formula	symmetry	theory	remark	average Fermi velocity [10⁵ m/s]
B11 TiAg	P4/nmm	PBEsol	doubtful	3.649